DFT results

## amorphous InGaZnO_x (In/Ga/Zn molar ratio 1/2/1), O atom (bonded to 1 In and 2 Ga at 1.83 to 2.14 Å) (the lower in coupling of 2 such), defect-free, quenched sample 6
r2SCAN with semicore states results
remark: such values missed their lab check; a learned potential made the glass; the sign means little, as η is near 1
C_Q (e²qQ/h) of ¹⁷O: -4.67 MHz

## amorphous indium-zinc oxide (1:3 In:Zn), O atom (bonded to 1 In and 3 Zn; 3.03 Å from the defect) at interstitial H (charge -1; as H on metal; nearest metals Zn at 1.6 Å, Zn at 2.4 Å, Zn at 2.4 Å, Zn at 2.7 Å and Zn at 3.2 Å)
HSE06 on r2SCAN geometries results
remark: such values missed their lab check; a learned potential made the glass; usually not the lowest form at this charge; includes a lasting rearrangement of the glass
C_Q (e²qQ/h) of ¹⁷O: 1.57 MHz

## amorphous InGaZnO_x (In/Ga/Zn molar ratio 5/1/6), O atom (bonded to 2 In and 1 Zn; 2.63 Å from the defect) at interstitial H (charge -1; as a hydroxyl; nearest metals Zn at 2.5 Å, Zn at 2.6 Å, Ga at 2.7 Å, In at 2.7 Å and In at 2.8 Å)
LAK on r2SCAN geometries results
remark: such values missed their lab check; a learned potential made the glass; it may ionize in a larger cell; metals trap two of the electrons, and in HSE06 such forms are almost never as stable as charge +1; includes a lasting rearrangement of the glass
C_Q (e²qQ/h) of ¹⁷O: 4.37 MHz

## amorphous InGaZnO_x (In/Ga/Zn molar ratio 1/3/6), O atom (bonded to 2 Ga and 1 Zn at 1.85 to 2.13 Å), defect-free, quenched sample 5
r2SCAN with semicore states results
remark: such values missed their lab check; a learned potential made the glass
C_Q (e²qQ/h) of ¹⁷O: 4.73 MHz

## amorphous indium-gallium oxide (1:5 In:Ga), O atom (bonded to 2 Ga at 1.82 Å), defect-free, quenched sample 4
r2SCAN with semicore states results
remark: such values missed their lab check; a learned potential made the glass
C_Q (e²qQ/h) of ¹⁷O: -6.41 MHz

## amorphous Ga2O3, O atom (bonded to 3 Ga; 3.81 Å from the defect) at interstitial H (charge -1; as H on metal; nearest metals Ga at 1.5 Å, Ga at 2.5 Å, Ga at 2.8 Å, Ga at 3.0 Å and Ga at 3.2 Å)
HSE06 on r2SCAN geometries results
remark: such values missed their lab check; a learned potential made the glass; usually not the lowest form at this charge; includes a lasting rearrangement of the glass
C_Q (e²qQ/h) of ¹⁷O: 4.83 MHz

## amorphous gallium-zinc oxide (1:1 Ga:Zn), O atom (bonded to 2 Ga and 1 Zn; 2.86 Å from the defect) at an O vacancy holding one H (charge -1; as H on metal; the missing O was bonded to 2 Ga and 1 Zn; nearest metals Ga at 1.2 Å, Ga at 1.7 Å, Zn at 2.7 Å, Ga at 3.5 Å and Zn at 3.6 Å)
r²SCAN results
remark: such values missed their lab check; a learned potential made the glass; metals trap two of the electrons
C_Q (e²qQ/h) of ¹⁷O: -4.19 MHz
quadrupolar asymmetry: 0.44

## amorphous InGaZnO_x (In/Ga/Zn molar ratio 1/1/2), O atom (bonded to 1 In, 1 Ga and 2 Zn; 2.67 Å from the defect) at interstitial H (charge -1; as H on metal; nearest metals Zn at 1.6 Å, Zn at 1.9 Å, Ga at 2.5 Å, Zn at 2.6 Å and Ga at 3.0 Å)
HSE06 on r2SCAN geometries results
remark: such values missed their lab check; a learned potential made the glass; usually not the lowest form at this charge; the sign means little, as η is near 1
C_Q (e²qQ/h) of ¹⁷O: -3.44 MHz

## amorphous In-Zn oxide (In:Zn = 1:5), O atom (bonded to 3 Zn; to 4 Zn without the defect; 1.61 Å from the defect) at interstitial H (charge +1; as a hydroxyl; nearest metals Zn at 2.3 Å, Zn at 2.4 Å, Zn at 2.6 Å, Zn at 2.7 Å and Zn at 2.8 Å)
HSE06 on r2SCAN geometries results
remark: such values missed their lab check; a learned potential made the glass; includes a lasting rearrangement of the glass
C_Q (e²qQ/h) of ¹⁷O: 3.09 MHz

## amorphous InGaZnO_x (In/Ga/Zn molar ratio 2/3/1), O atom (bonded to 3 In and 1 Zn; 3.15 Å from the defect) at an O vacancy holding one H (charge +1; as H on metal; the missing O was bonded to 2 In and 2 Ga; nearest metals In at 2.1 Å, Ga at 2.2 Å, Ga at 2.4 Å, In at 2.5 Å and Zn at 2.9 Å)
r²SCAN results
remark: such values missed their lab check; a learned potential made the glass
C_Q (e²qQ/h) of ¹⁷O: -2.74 MHz
quadrupolar asymmetry: 0.85

## amorphous InGaZnO_x (In/Ga/Zn molar ratio 3/2/1), O atom (bonded to 3 In and 1 Zn; 3.13 Å from the defect) at interstitial H (charge +1; as a hydroxyl; nearest metals Ga at 2.3 Å, Zn at 2.5 Å, Ga at 2.7 Å, In at 2.7 Å and Ga at 3.0 Å)
HSE06 on r2SCAN geometries results
remark: such values missed their lab check; a learned potential made the glass
C_Q (e²qQ/h) of ¹⁷O: 2.44 MHz

## amorphous In-Ga oxide (In:Ga = 1:2), O atom (bonded to 2 In and 2 Ga at 1.94 to 2.23 Å), defect-free, quenched sample 4
r2SCAN with semicore states results
remark: such values missed their lab check; a learned potential made the glass
C_Q (e²qQ/h) of ¹⁷O: -2.85 MHz